CaHgSn intermetallic (No. 186), (11-20)-oriented surface, slab thickness = 9.6 Å | PBEsol | γ_surf: 0.8 J/m2